Calculated properties

Crystal & System & Functional & Remark & Principal ⁶⁹Ga hyperfine value (smallest in size) [MHz] & Principal ⁶⁹Ga hyperfine value (middle in size) [MHz] & Principal ⁶⁹Ga hyperfine value (largest in size) [MHz] \\
\hline
wurtzite GaN & Ti_i defect, charge +2, spin 1, about C3v symmetry, nucleus: Ga with 4 N at 1.94 to 1.98 Å, 3.79 Å from the atom with the most spin, mean of 3 alike & HSE06 & the isotropic part lacks core polarization & 7.63 & 8.05 & 9.18 \\